First-principles data

When TiTaN [#62] is calculated with r2SCAN meta-GGA, the G-modulus is 111 GPa, the Young's modulus is 286 GPa, the lateral contraction ratio ν is 0.30, the mass density is 10.5 g cm⁻³, the incompressibility K is 233 GPa and the A^U is 0.46. We ran r²SCAN+rVV10 shifted to the HSE06 gap on Ba₂HfS₄ [#139] and found that its theoretical offset of the absorption onset above the band gap is 0.28 eV, its direct absorption onset at α = 10 μm⁻¹ is 2.91 eV, its direct absorption coefficient at 589 nm is 1.5 per μm and its ideal solar cell efficiency η (thickness L = 0.5 μm, direct absorption) is 17.1 %. We ran r2SCAN meta-GGA on Sr₂RhPdIn₄ [#38] and found that its L* is 75, its a* value is 2, its color parameter b* is 1 and its colour coordinate C* (CIELAB) is 2. We ran r²SCAN+U on PbCuOsO₅ [#15] and found that its minimum Os–O interatomic distance is 1.82 angstrom, its minimum Cu–O interatomic distance is 1.94 angstrom and its minimum Pb–O interatomic distance is 2.42 angstrom. When KSbP2S6 [P21] is calculated with r2SCAN meta-GGA, the modulus of the antimony nuclear quadrupole coupling e²Qq/h is 215 MHz and the position of the highest-frequency peak in the antimony NQR spectrum is 64.2 MHz. When K₃NaIr₂O₉ [#194] is calculated with r2SCAN meta-GGA, the Fermi-level DOS including spin-orbit effects is 0.44 per eV per atom and the atomisation energy per atom including spin-orbit effects is 4.03 eV per atom. We ran r2SCAN meta-GGA on Ti₂MoGe [#123] and found that its average volume per atom is 15.4 A^3/atom. When La₃Ir₃Ga [#63] is calculated with r2SCAN meta-GGA, the ε2^inter(0.5 eV) is 91, the ε2^inter(0.75 eV) is 60, the ε2^inter(1 eV) is 39, the ε2^inter(1.25 eV) is 27, the ε2^inter(1.5 eV) is 24 and the ε2^inter(2 eV) is 16. We ran r2SCAN meta-GGA on Li₂Ti₂Ni₂GaAl [#115] and found that its mean Bader effective charge QB of Li is 0.81 e, its mean Bader effective charge QB of Ti is 1.23 e, its mean Bader effective charge QB of Ni is -2.16 e, its mean Bader effective charge QB of Ga is -0.68 e and its mean Bader effective charge QB of Al is 0.92 e. We ran HSE06 hybrid DFT on Cu₂MgGaS₄ [#121] and found that its largest magnitude of the magnetisation integrated over one Cu-centred atomic sphere is 0.24 Bohr magnetons. When Ba₅(AsO₄)₃S [#11] is calculated with r2SCAN meta-GGA, the minimum As–O interatomic distance is 1.69 angstrom, the minimum Ba–O interatomic distance is 2.60 angstrom and the minimum O–S interatomic distance is 3.23 angstrom. We ran r²SCAN+U on KTl₂CeBr₆ [#14] and found that its Ce-projected spin moment magnitude from a calculation with spin-orbit coupling is 1.00 Bohr magnetons and its net spin moment with SOC is 0.99 μB per formula unit.